When germanium monohydride in P-3m1, trigonal is calculated with GW (G₀W₀@PBE), the calculated minimum direct band gap is 1.966 eV.
When anatase-type stannic oxide in I41/amd, tetragonal is calculated with PBE0@PBE, the calculated minimum direct band gap is 4.704 eV. In the lab, SnO2 (rutile, P42/mnm) shows a band gap of 3.6 eV (direct, low temperature).